First-principles data

Compound & Space group & Functional & Result \\
\hline
cubic Np$_2$Th$_2$N$_7$ & No. 227 & r2SCAN & ΔH$_f$ -1.55 eV per atom \\
monoclinic Ac$_2$CN$_2$Se$_2$ & No. 12 & HSE06 & calculated smallest direct gap 3.88 eV; calculated band gap including spin-orbit coupling 3.68 eV; calculated smallest same-k valence-to-conduction gap with SOC 3.83 eV \\
orthorhombic Al$_4$InS$_7$ & No. 31 & HSE06 & calculated smallest direct gap 1.44 eV \\
orthorhombic Pd$_2$NiAs$_2$ & No. 72 & r2SCAN & electric field gradient V$_{zz}$ at Ni -3.69 ×10²¹ V/m²; η$_Q$(Ni) 0.52; absolute value of the nuclear quadrupole coupling constant of nickel 14.5 MHz; highest zero-field quadrupole resonance frequency of the Ni nuclei 7.55 MHz; electric field gradient V$_{zz}$ at As -3.96 ×10²¹ V/m²; η$_Q$(As) 0.40 \\